Calculations on GaAl2P3 (space group Cc) with r²SCAN yield a net spin moment of 0.00 μ_B/atom.
With r2SCAN+U, we obtain for CaLaNiMoO6 (space group Pc) a net spin moment of 0.00 μ_B/atom.